We ran r²SCAN+rVV10 on trigonal Bi2Ge2Se5 (space group #164) and found that its electrons per atom (filled shells, Se 4p) is 4.4 and its band centre from the valence band top (filled shells, Se 4p) is -2.84 eV.
We ran r²SCAN+U+rVV10 on Mg2NiCl6 (space group C2/m) and found that its formation energy is -1.78 eV per atom.